hexagonal MoClI3 (space group P6_3mc, #186) / rev-vdW-DF2 / formation energy: -0.49 eV/atom
Cs2PdHg2Cl8 (space group C2/m) / rVV10 (remark: doubtful) / hole effective mass m_h* harmonically averaged over directions: 3.299 mₑ
trigonal ordered In0.25Ga0.75P0.75Sb0.25 (space group P3m1, #156), on the lattice of InGa3As3Sb / GGA-PBEsol / incompressibility: 44 GPa
orthorhombic ordered NaIn0.5Ga0.5S2 (space group Amm2, #38) / sX-LDA / calculated direct gap E_g,dir: 2.064 eV
tetragonal Nb2Mn (space group I4/mmm, #139) / GGA-PBEsol / θ_D from the mean sound velocity: 383.7 K
monoclinic MnAg2 (space group C2/m, #12), +1% biaxial strain in the (010) plane / GGA-PBEsol / average volume per atom: 15.9 Å3/atom
monoclinic Ti5Mo3C2N2 (space group C2, #5) / N12 (remark: doubtful: it includes the strain energy of another functional's geometry) / formation energy: -0.73 eV/atom
Mg2Hg3S5 (space group I-4m2) / PET-MAD-S 1.6 (machine-learned potential) / average volume per atom: 24.7 Å3/atom
tetragonal VNi2 (space group I4/mmm, #139) / GGA-PBEsol / elastic tensor component C44: 105.6 GPa
rhombohedral Hf7Ni6 (space group R-3m, #166) / GGA-PBEsol / formation energy: -0.37 eV/atom
hexagonal TlLuTe2 (space group P6_3/mmc, #194), on the lattice of CsLuTe2 / DFT-LDA / calculated bandgap energy: 0.44 eV
C18H14N2O2Se2 (space group P21/c) / rVV10 / incompressibility: 17 GPa
orthorhombic ordered Mg0.4Cd0.6Se0.8Te0.2 (space group Imm2, #44) / GGA-PBEsol / formation energy: -0.75 eV/atom
Cs2SrF4 (space group I4/mmm) / r2SCAN meta-GGA / formation energy: -3.45 eV/atom
tetragonal Nb5Ag2 (space group I4/mmm, #139) / PET-OMat-S (machine-learned potential) / average volume per atom: 18.2 Å3/atom
orthorhombic PbGe3C (space group Imm2, #44) / BEEF-vdW / electronic density of states near the Fermi level (within about 0.2 eV): 0.231 states/eV per atom
orthorhombic Hf2Zr2Pt3Au (space group Pmm2, #25) / PET-MAD-S 1.6 (machine-learned potential) / average volume per atom: 19.2 Å3/atom
orthorhombic TiW (space group Cmmm, #65) / r2SCAN+rVV10 (remark: doubtful: it includes the strain energy of another functional's geometry) / energy relative to the ordered Fd-3m structure: 25.68 meV atom⁻¹
B1 cadmium oxide, +2% biaxial strain in the (110) plane / HSE06 hybrid DFT / E(ε) − E(0): 6.987 meV atom⁻¹ / direction-averaged in-plane stress σ_ip (positive for tension): 4.256 GPa
tetragonal AgFeRh4Al2 (space group P4/mmm, #123) / r2SCAN meta-GGA / elastic tensor component C13: 167.5 GPa / elastic tensor component C33: 267.2 GPa / elastic tensor component C44: 110.3 GPa / maximum spin magnetic moment on a single atom: 3.452 μ_B / Poisson's ratio (Voigt–Reuss–Hill average): 0.318 / polycrystalline longitudinal elastic wave velocity v_l: 5.776 km s⁻¹
Ru2Ge3 (space group R-3c) / HSE06 hybrid DFT / unit cell dimension a: 5.554 angstrom / lattice parameter c: 18.78 angstrom / mass density: 8.343 g/cm³ / average nearest-neighbor distance: 2.396 angstrom / min. Ge–1NN distance: 2.396 angstrom / distance from germanium to the furthest atom in its first coordination sphere: 2.504 angstrom; vs observed: Ru2Ge3 (orthorhombic Ru2Ge3 type, Pbcn): density 9.23 g/cm³ (X-ray density)
trigonal ordered Pb2SnSe0.5Te2.5 (space group P3m1, #156) / MACE-MPA-0 (machine-learned potential) / average volume per atom: 33.7 Å3/atom
hexagonal FeCoSi (space group P6_3/mmc, #194), on the lattice of FeCoGa / PBEsol+SOC / electronic density of states near the Fermi level (within about 0.2 eV): 1.106 states/eV per atom / maximum spin magnetic moment on a single atom: 2.141 μ_B / maximum on-site orbital magnetic moment (absolute value): 0.060 μ_B
trigonal Sr6IrO (space group P-31m, #162), +1.6% uniaxial strain along [0001], other dimensions held / r2SCAN meta-GGA / average nearest-neighbor distance: 2.716 angstrom / min. Ir–1NN distance: 2.882 angstrom / distance from iridium to the furthest atom in its first coordination sphere: 2.882 angstrom